Computed values

With r2SCAN, we obtain for an O atom (bonded to 1 In, 1 Ga and 2 Zn; 2.96 Å from the defect) at an O vacancy holding one H (charge -1; as H on metal; the missing O was bonded to 1 Ga and 3 Zn; nearest metals Zn at 2.0 Å, Ga at 2.2 Å, Zn at 2.5 Å, Zn at 2.5 Å and Zn at 2.7 Å) in a-InGaZnO4 (low density, 5.53 g/cc) (remark: such values missed their lab check; a learned potential made the glass; it may ionize in a larger cell; metals trap two of the electrons, and in HSE06 such forms are almost never as stable as charge +1) a NQCC C_Q for ¹⁷O of 2.58 MHz and a quadrupole asymmetry parameter η of 0.20.